{"formula": "CH₃O on Rh(111) in the presence of preadsorbed acac (1.9 ligands/nm²)", "case": "1.57 nm² cell, acac: acetylacetonate", "xc": "rev-vdW-DF2", "net QTAIM charge on the adsorbate [e]": -0.42, "ΔWF on adsorption [eV]": -0.18, "highest harmonic vibrational frequency of the adsorbate [cm^-1]": 2998}
{"formula": "theta-Al₂O₃", "case": "substitutional Hf on the Al site paired with substitutional Si on the Al site, charge +1, spin 1/2, on the Al site with 4 O at a mean 1.77 Å and the Al site with 6 O at a mean 1.93 Å, about Cs symmetry, nucleus: Al with 6 O at 1.81 to 2.00 Å, 3.05 Å from the atom with the most spin, mean of 2 alike", "xc": "r²SCAN on HSE06 geometries", "remark": "this charge is never the stable one; the isotropic part lacks core polarization", "isotropic hyperfine parameter a for ²⁷Al [MHz]": 66.6, "²⁷Al dipolar hyperfine coupling b (A_∥ = a_iso + 2b) [MHz]": 1.75}